| Formula | System | Functional | Shortest bond length between an N atom of the adsorbate and an Ru atom of the surface [Å] |
|---|---|---|---|
| tBuNH2 adsorbed on bare Ru(0001) | adsorbed without dissociation, 0.99/nm² | rev-vdW-DF2 | 2.23 |